DFT results

We ran optB88-vdW on rev-vdW-DF2 geometries on an ordered monolayer of the alkyne C8H6 (R-C≡CH → RCC* + ½ H2, R = phenyl) on bare Pt(111) (5 molecules per nm², 2 per cell) (remark: not checked against measurements; includes a rearrangement of the surface) and found that its reaction energy per molecule relative to the uncoated surface and gas-phase molecules (negative = favorable) is -1.68 eV.
We ran optB88-vdW on rev-vdW-DF2 geometries on an ordered monolayer of the thiol C8H18S (R-SH → RS* + H*, R = octyl, H* on a surface anion) on unmodified MgO (100) surface (coverage 3.25 molecules nm⁻², 2 per surface cell) (remark: not checked against measurements; protons moved, so the layer isn't quite the equation's product) and found that its reaction energy per molecule relative to the uncoated surface and gas-phase molecules (negative = favorable) is -1.43 eV.
When an ordered monolayer of the thiol C12H26S (R-SH → RS* + ½ H2, R = dodecyl) on bare RuAl(110) (5.32 molecules per nm², 2 per cell) is calculated with r²SCAN+rVV10 on rev-vdW-DF2 geometries (remark: not checked against measurements; r2SCAN+rVV10's magnetism here may be an artefact), the reaction energy per molecule relative to the uncoated surface and gas-phase molecules (negative = favorable) is -3.05 eV and the substrate work function before coating is 4.81 eV.
When an ordered monolayer of the thiol C12H23F3S (R-SH → RS* + ½ H2, R = 12,12,12-trifluorododecyl) on unmodified NiAl (110) surface (coverage 2.89 molecules nm⁻², 1 per surface cell) is calculated with BEEF-vdW on rev-vdW-DF2 geometries (remark: not checked against measurements), the reaction energy per molecule relative to the uncoated surface and gas-phase molecules (negative = favorable) is -1.63 eV and the substrate work function before coating is 4.91 eV.
We ran rev-vdW-DF2 on an ordered monolayer of the alcohol C4H10O (R-OH → RO* + H*, R = butyl, H* on a surface anion) on unmodified GaN (10$\bar{1}$0) surface (coverage 3.04 molecules nm⁻², 1 per surface cell) (remark: not checked against measurements) and found that its reaction energy per molecule relative to the uncoated surface and gas-phase molecules (negative = favorable) is -2.82 eV and its monolayer formation energy per unit area from the uncoated surface and the gas (negative if favourable) is -8.6 eV/nm².
We ran r²SCAN+rVV10 on rev-vdW-DF2 geometries on an ordered monolayer of the carboxylic acid C7H5F9O2 (R-COOH → RCOO* + ½ H2, R = 1H,1H,2H,2H-perfluorohexyl) on pristine Mo(110) (coverage 2.38 molecules nm⁻², 1 per surface cell) (remark: not checked against measurements; a carboxylate has bent over, and binds through its carbon too) and found that its reaction energy per molecule relative to the uncoated surface and gas-phase molecules (negative = favorable) is -2.97 eV.
We ran optB88-vdW on rev-vdW-DF2 geometries on an ordered monolayer of C6H6O (R-OH → RO* + H*, R = phenyl, H* on a surface anion) on pristine (10$\bar{1}$0) surface of wurtzite ZnO (coverage 2.98 molecules nm⁻², 1 per surface cell) (remark: not checked against measurements) and found that its reaction energy per molecule relative to the uncoated surface and gas-phase molecules (negative = favorable) is -2.34 eV.
When an ordered monolayer of the phosphonic acid C8H19O3P (R-PO(OH)2 → RPO3* + H2, R = octyl) on pristine Ag(111) (coverage 4.63 molecules nm⁻², 1 per surface cell) is calculated with r²SCAN+rVV10 on rev-vdW-DF2 geometries (remark: not checked against measurements), the reaction energy per molecule relative to the uncoated surface and gas-phase molecules (negative = favorable) is -0.55 eV and the substrate work function before coating is 4.53 eV.
When an ordered monolayer of the phosphonic acid C6H2F5O3P (R-PO(OH)2 → RPO3H* + H*, R = pentafluorophenyl, H* on a surface anion) on adsorbate-free rutile-type SnO$_2$(110) (coverage 3.11 molecules nm⁻², 2 per surface cell) is calculated with BEEF-vdW on rev-vdW-DF2 geometries (remark: not checked against measurements; sensitive to the slab's thickness; protons moved, so the layer isn't quite the equation's product), the reaction energy per molecule relative to the uncoated surface and gas-phase molecules (negative = favorable) is -2.98 eV.
When an ordered monolayer of the alcohol C12H26O (R-OH → RO* + ½ H2, R = dodecyl) on unmodified TiN (100) surface (coverage 4.48 molecules nm⁻², 2 per surface cell) is calculated with rev-vdW-DF2 (remark: not checked against measurements), the reaction energy per molecule relative to the uncoated surface and gas-phase molecules (negative = favorable) is -2.23 eV, the monolayer formation energy per unit area from the uncoated surface and the gas (negative if favourable) is -10.0 eV/nm² and the substrate work function before coating is 3.19 eV.
When an ordered monolayer of the aminosilane C8H21NSi (O-H* + R-SiMe2(NMe2) → O-SiMe2R* + HNMe2, R = butyl) on monoclinic ZrO$_2$($\bar{1}$11) hydroxylated to 4.5 bridging OH nm⁻² (coverage 2.25 molecules nm⁻², 1 per surface cell) is calculated with BEEF-vdW on rev-vdW-DF2 geometries (remark: not checked against measurements; includes a rearrangement of the surface), the reaction energy per molecule relative to the uncoated surface and gas-phase molecules (negative = favorable) is -1.03 eV.
We ran r²SCAN+rVV10 on rev-vdW-DF2 geometries on an ordered monolayer of the thiol C18H38S (R-SH → RS* + ½ H2, R = octadecyl) on bare Ti(0001) (5.39 molecules per nm², 2 per cell) (remark: not checked against measurements; r2SCAN+rVV10's magnetism here may be an artefact; without spin, though the layer may be magnetic) and found that its reaction energy per molecule relative to the uncoated surface and gas-phase molecules (negative = favorable) is -4.53 eV.
When an ordered monolayer of the silanetriol C10H7F17O3Si (O-H* + R-Si(OH)3 → O-Si(OH)2R* + H2O, R = 1H,1H,2H,2H-perfluorodecyl) on 4H-SiC(0001), with one OH on each top Si atom (coverage 3.05 molecules nm⁻², 1 per surface cell) is calculated with BEEF-vdW on rev-vdW-DF2 geometries (remark: not checked against measurements; on the hexagonally stacked one of this polytype's two terraces; the silanes aren't cross-linked; the reference surface relaxed to a lower form), the reaction energy per molecule relative to the uncoated surface and gas-phase molecules (negative = favorable) is -1.06 eV.
We ran optB88-vdW on rev-vdW-DF2 geometries on an ordered monolayer of the thiol C4H10S (R-SH → RS* + ½ H2, R = butyl) on bare Cu(110) (3.72 molecules per nm², 1 per cell) (remark: not checked against measurements; without the metal adatoms that real thiolates bind; a thicker slab binds a little more weakly) and found that its reaction energy per molecule relative to the uncoated surface and gas-phase molecules (negative = favorable) is -1.79 eV.
We ran BEEF-vdW on rev-vdW-DF2 geometries on an ordered monolayer of the phosphonic acid C11H25O3P (R-PO(OH)2 → RPO3H* + ½ H2, R = undecyl) on pristine Ta(110) (coverage 4.35 molecules nm⁻², 1 per surface cell) (remark: not checked against measurements) and found that its reaction energy per molecule relative to the uncoated surface and gas-phase molecules (negative = favorable) is -3.48 eV and its substrate work function before coating is 5.01 eV.
When an ordered monolayer of the carboxylic acid C7H5F9O2 (R-COOH → RCOO* + H*, R = 1H,1H,2H,2H-perfluorohexyl, H* on a surface anion) on WO$_3$(001) (monoclinic, clean surface) (coverage 1.84 molecules nm⁻², 1 per surface cell) is calculated with optB88-vdW on rev-vdW-DF2 geometries (remark: not checked against measurements; protons moved, so the layer isn't quite the equation's product), the reaction energy per molecule relative to the uncoated surface and gas-phase molecules (negative = favorable) is -2.04 eV.